DFT results

| Formula | Space group | Case | Theory | Closest separation of the Sn atom pair [Å] |
|---|---|---|---|---|
| Mg5Pt20Zn13Sn2 | P1 | far pair | r²SCAN | 4.583 |
| Ge8SnSe7 | Pm | middle pair | r2SCAN+rVV10 | 4.137 |